Computed values

Ag3F8 (space group P2_1/c) was studied in r2SCAN, where its K/G equals 2.33, its longitudinal sound velocity equals 2.91 km/s, its transverse wave speed cT equals 1.52 km/s, its vm equals 1.70 km/s, its characteristic Debye temperature Θ equals 212 K and its minimum lattice thermal conductivity κ_min equals 0.58 W/(m·K).